{"formula": "NaPt2S3", "sg": "R-3m, #166", "xc": "MACE-MPA-0 (machine-learned potential)", "second-order elastic constant C44 [GPa]": 4.52, "ν (Hill average)": 0.358}
{"formula": "LiGa2", "sg": "P6/mmm, #191", "xc": "SevenNet-0 (machine-learned potential)", "second-order elastic constant C44 [GPa]": 7.40, "ν (Hill average)": 0.392, "longitudinal wave velocity of the polycrystalline aggregate [km s⁻¹]": 3.345, "polycrystalline transverse sound velocity [km s⁻¹]": 1.408, "elastic-constant Debye temperature TD [K]": 184.7}
{"formula": "GaB4N4P", "sg": "R3m, #160", "xc": "PET-OMat-S (machine-learned potential)", "second-order elastic constant C44 [GPa]": 184.5}
{"formula": "4H-Ge", "case": "initial structure: P63/mmc", "experiment": "Ge (Fd-3m): Poisson's ratio 0.278 (close to -s12/s11, cube-axis value), longitudinal speed of sound 5.41 km/s; Ge (cubic, Fd-3m): transverse speed of sound 3.2 km/s; Ge (diamond, Fd-3m): Knoop hardness 800 kgf/mm² (298 K), Debye temperature 370 K", "xc": "GFN1-xTB (tight binding)", "second-order elastic constant C44 [GPa]": 27.79, "ν (Hill average)": 0.311, "empirical Vickers hardness estimate [GPa]": 4.560, "longitudinal wave velocity of the polycrystalline aggregate [km s⁻¹]": 4.713, "polycrystalline transverse sound velocity [km s⁻¹]": 2.470, "elastic-constant Debye temperature TD [K]": 283.7}
{"formula": "SnSi3C2Ge2", "sg": "P3m1, #156", "xc": "MACE-MPA-0 (machine-learned potential)", "second-order elastic constant C44 [GPa]": 2.77}
{"formula": "Sn", "sg": "Fm-3m, #225", "xc": "GGA-PBE", "second-order elastic constant C44 [GPa]": 15.34}
{"formula": "Sn3SSe2", "sg": "P-3m1", "case": "on the lattice of Pb3SSe2", "xc": "GGA-PBE", "remark": "doubtful", "second-order elastic constant C44 [GPa]": 33.05, "ν (Hill average)": 0.201, "longitudinal wave velocity of the polycrystalline aggregate [km s⁻¹]": 3.709, "polycrystalline transverse sound velocity [km s⁻¹]": 2.268, "elastic-constant Debye temperature TD [K]": 241.8}
{"formula": "Ge3C", "sg": "P3m1", "xc": "GFN1-xTB (tight binding)", "second-order elastic constant C44 [GPa]": 33.63}
{"formula": "Nb3Al3C5", "sg": "P63/mmc, #194", "xc": "SevenNet-0 (machine-learned potential)", "second-order elastic constant C44 [GPa]": 101.4, "ν (Hill average)": 0.289, "longitudinal wave velocity of the polycrystalline aggregate [km s⁻¹]": 7.848, "polycrystalline transverse sound velocity [km s⁻¹]": 4.271, "elastic-constant Debye temperature TD [K]": 626.8}
{"formula": "Pb2AlTaO6", "sg": "P4/mmm, #123", "xc": "MACE-MPA-0 (machine-learned potential)", "second-order elastic constant C44 [GPa]": 105.3, "ν (Hill average)": 0.262, "longitudinal wave velocity of the polycrystalline aggregate [km s⁻¹]": 5.633, "polycrystalline transverse sound velocity [km s⁻¹]": 3.199, "elastic-constant Debye temperature TD [K]": 453.8}
{"formula": "Al3Ni", "sg": "Pm-3m, #221", "xc": "GGA-PBE", "second-order elastic constant C44 [GPa]": 25.87, "ν (Hill average)": 0.355, "longitudinal wave velocity of the polycrystalline aggregate [km s⁻¹]": 6.248, "polycrystalline transverse sound velocity [km s⁻¹]": 2.961, "elastic-constant Debye temperature TD [K]": 409.5}
{"formula": "TiMo3S8", "sg": "P-6m2, #187", "xc": "rVV10", "second-order elastic constant C44 [GPa]": 10.49}
{"formula": "GeHf2C2Sn", "sg": "P3m1, #156", "xc": "PET-MAD-S 1.6 (machine-learned potential)", "second-order elastic constant C44 [GPa]": 38.38}
{"formula": "CuAl3", "sg": "P-3m1, #164", "xc": "PET-OMAD-S (machine-learned potential)", "second-order elastic constant C44 [GPa]": 24.61, "ν (Hill average)": 0.354, "longitudinal wave velocity of the polycrystalline aggregate [km s⁻¹]": 5.547, "polycrystalline transverse sound velocity [km s⁻¹]": 2.640, "elastic-constant Debye temperature TD [K]": 360.5}
{"formula": "HfSi2C3", "sg": "P3m1", "xc": "PET-OMat-S (machine-learned potential)", "second-order elastic constant C44 [GPa]": 30.31, "ν (Hill average)": 0.311, "longitudinal wave velocity of the polycrystalline aggregate [km s⁻¹]": 6.692, "polycrystalline transverse sound velocity [km s⁻¹]": 3.503, "elastic-constant Debye temperature TD [K]": 504.7}
{"formula": "Hg3S2Se", "sg": "I-4m2, #119", "xc": "Stillinger-Weber (force field)", "second-order elastic constant C44 [GPa]": 26.85, "ν (Hill average)": 0.341, "longitudinal wave velocity of the polycrystalline aggregate [km s⁻¹]": 3.408, "polycrystalline transverse sound velocity [km s⁻¹]": 1.675, "elastic-constant Debye temperature TD [K]": 188.8}
{"formula": "Hf3Ag3Sn2", "sg": "P4mm, #99", "xc": "PET-OMat-S (machine-learned potential)", "second-order elastic constant C44 [GPa]": 45.71}
{"formula": "TaRuC2", "sg": "P4/mmm, #123", "xc": "PET-OMat-S (machine-learned potential)", "second-order elastic constant C44 [GPa]": 63.05, "ν (Hill average)": 0.351, "longitudinal wave velocity of the polycrystalline aggregate [km s⁻¹]": 6.037, "polycrystalline transverse sound velocity [km s⁻¹]": 2.896, "elastic-constant Debye temperature TD [K]": 440.3}
{"formula": "AuNiS2", "sg": "R-3m", "xc": "PET-OMat-S (machine-learned potential)", "second-order elastic constant C44 [GPa]": 15.03, "frequency of the highest optical mode at Γ in the computed cell [1/cm]": 405.7, "ν (Hill average)": 0.359, "longitudinal wave velocity of the polycrystalline aggregate [km s⁻¹]": 4.041, "polycrystalline transverse sound velocity [km s⁻¹]": 1.894, "elastic-constant Debye temperature TD [K]": 243.4}
{"formula": "AgCu2Al3", "sg": "P4/mmm, #123", "xc": "PET-OMat-S (machine-learned potential)", "second-order elastic constant C44 [GPa]": 14.32, "ν (Hill average)": 0.387, "longitudinal wave velocity of the polycrystalline aggregate [km s⁻¹]": 4.718, "polycrystalline transverse sound velocity [km s⁻¹]": 2.024, "elastic-constant Debye temperature TD [K]": 279.3}
{"formula": "AlNb3", "sg": "R-3m, #166", "experiment": "AlNb3 (Pm-3n): Debye temperature 290 K; AlNb3 (phase not stated): longitudinal speed of sound 5.64 km/s (polycrystal, 4.2 K)", "xc": "MACE-MPA-0 (machine-learned potential)", "second-order elastic constant C44 [GPa]": 47.87, "ν (Hill average)": 0.357, "longitudinal wave velocity of the polycrystalline aggregate [km s⁻¹]": 5.891, "polycrystalline transverse sound velocity [km s⁻¹]": 2.776, "elastic-constant Debye temperature TD [K]": 357.5}
{"formula": "LuMg3", "sg": "Pm-3m", "xc": "r²SCAN", "second-order elastic constant C44 [GPa]": 44.93, "ν (Hill average)": 0.354}
{"formula": "In6As5N", "sg": "P31m, #157", "xc": "GGA-PBEsol", "second-order elastic constant C44 [GPa]": 22.44, "ν (Hill average)": 0.314, "empirical Vickers hardness estimate [GPa]": 4.068, "longitudinal wave velocity of the polycrystalline aggregate [km s⁻¹]": 4.130, "polycrystalline transverse sound velocity [km s⁻¹]": 2.149, "elastic-constant Debye temperature TD [K]": 243.0}
{"formula": "InGa3Te4", "sg": "P3m1, #156", "case": "using the InGa3Se4 cell parameters", "xc": "PET-OMat-S+D3(BJ) (machine-learned potential)", "second-order elastic constant C44 [GPa]": 17.71, "ν (Hill average)": 0.338}
{"formula": "GaAlNP", "sg": "R3m, #160", "xc": "PBEsol+D3(BJ)", "second-order elastic constant C44 [GPa]": 48.27, "ν (Hill average)": 0.287, "empirical Vickers hardness estimate [GPa]": 8.607, "longitudinal wave velocity of the polycrystalline aggregate [km s⁻¹]": 6.952, "polycrystalline transverse sound velocity [km s⁻¹]": 3.800, "elastic-constant Debye temperature TD [K]": 512.7}
{"formula": "zincblende SiGe", "sg": "F-43m, #216", "xc": "optB88-vdW", "second-order elastic constant C44 [GPa]": 68.15, "ν (Hill average)": 0.187, "empirical Vickers hardness estimate [GPa]": 8.568, "longitudinal wave velocity of the polycrystalline aggregate [km s⁻¹]": 6.241, "polycrystalline transverse sound velocity [km s⁻¹]": 3.874, "elastic-constant Debye temperature TD [K]": 453.0}
{"formula": "Pb2CaI6", "sg": "P3m1", "xc": "SevenNet-l3i5+D3(BJ) (machine-learned potential)", "second-order elastic constant C44 [GPa]": 4.47, "ν (Hill average)": 0.305}
{"formula": "SrBaZr2O6", "sg": "I-42m, #121", "xc": "rigid-ion Morse (force field)", "second-order elastic constant C44 [GPa]": 77.80}
{"formula": "SnSi3", "sg": "P-4m2, #115", "xc": "GGA-PBEsol", "second-order elastic constant C44 [GPa]": 56.21, "ν (Hill average)": 0.245, "empirical Vickers hardness estimate [GPa]": 7.017, "longitudinal wave velocity of the polycrystalline aggregate [km s⁻¹]": 6.160, "polycrystalline transverse sound velocity [km s⁻¹]": 3.579, "elastic-constant Debye temperature TD [K]": 414.4}
{"formula": "GaAlAs2", "sg": "P3m1, #156", "xc": "GFN1-xTB (tight binding)", "second-order elastic constant C44 [GPa]": 23.82, "ν (Hill average)": 0.293, "empirical Vickers hardness estimate [GPa]": 4.442, "longitudinal wave velocity of the polycrystalline aggregate [km s⁻¹]": 4.735, "polycrystalline transverse sound velocity [km s⁻¹]": 2.560, "elastic-constant Debye temperature TD [K]": 300.0}
{"formula": "Sr4Sb2O", "sg": "I4/mmm", "case": "on the lattice of Sr4As2O", "xc": "MACE-MPA-0 (machine-learned potential)", "second-order elastic constant C44 [GPa]": 25.04, "ν (Hill average)": 0.278, "longitudinal wave velocity of the polycrystalline aggregate [km s⁻¹]": 4.623, "polycrystalline transverse sound velocity [km s⁻¹]": 2.563, "elastic-constant Debye temperature TD [K]": 280.3}
{"formula": "Ca2TiRuO6", "sg": "P4/mmm, #123", "xc": "MACE-MPA-0 (machine-learned potential)", "second-order elastic constant C44 [GPa]": 55.86, "ν (Hill average)": 0.328, "longitudinal wave velocity of the polycrystalline aggregate [km s⁻¹]": 7.696, "polycrystalline transverse sound velocity [km s⁻¹]": 3.893, "elastic-constant Debye temperature TD [K]": 568.5}